Calculated properties

According to HSE06 hybrid DFT, the AgAu4Pd4 (100) surface [I4/mmm] (film thickness 4.2 Å) has a calculated band gap of 0.00 eV.

At the DFT-LDA level, the (11-20) surface of CaHfO3 [R-3] (5.5 Å film) shows a calculated band gap of 3.61 eV.

According to PBEsol+DMFT, the Cr2LaP2 (101) surface [I4/mmm] (film thickness 7.1 Å) has a calculated band gap of 0.00 eV.

According to evGW@r2SCAN, BaPtO3 (barium platinate) [P6_3mc] has a calculated band gap of 4.49 eV.

At the HSE06 hybrid DFT level, the (11-20) surface of InAu2Sb [R-3m] (4.2 Å film) shows a calculated band gap of 0.00 eV.

According to rev-vdW-DF2, W2SeTe3 [P2_1/m] has a calculated band gap of 0.76 eV.

At the HSE06 hybrid DFT level, the (110) surface of ScHfCuGa [F-43m] (9.2 Å film) shows a calculated band gap of 0.00 eV.

According to HSE06 hybrid DFT, the Bi2Pd4Ca3 (001) surface [C2/m] (film thickness 8.9 Å) has a calculated band gap of 0.00 eV.

According to HSE06 hybrid DFT, the (100) surface of VIr8 [I4/mmm] (8.1 Å film) has a calculated band gap of 0.00 eV.

At the r2SCAN meta-GGA level, the ZrYGe (100) surface [P4/nmm] (film thickness 16.5 Å) shows a calculated band gap of 0.00 eV.

According to r2SCANh, SnTiHfSe3S3 [Cm] has a calculated band gap of 1.03 eV.

At the rev-vdW-DF2 level, In3AlB4Sb6As2 [Cm] shows a calculated band gap of 0.00 eV.

According to PBEsol+U, BaPbCu4O4 [I-4m2] has a calculated band gap of 1.53 eV.

At the HSE06 hybrid DFT level, W6SeS3 [Amm2] shows a calculated band gap of 0.00 eV.

At the HSE06 hybrid DFT level, the Mo4W3Ta4 (100) surface [C2/m] (film thickness 14.3 Å) shows a calculated band gap of 0.00 eV.

According to GW (G0W0 from r2SCAN), the PbCa2Br6 (10-10) surface [P-31m] (film thickness 6.3 Å) has a calculated band gap of 6.35 eV.